DFT results

At the optB88-vdW level, a neutral Pd-on-Zr antisite defect (Pd_Zr) in tetragonal Zr2PdSi2 (space group P4/mbm) (supercell of 40 atoms) (remark: doubtful: the average over energy may be far from the value at the Fermi level itself, and can even change the other way) shows an electronic DOS in a window of about ±0.4 eV centered on the Fermi energy of 0.456 states/eV per atom.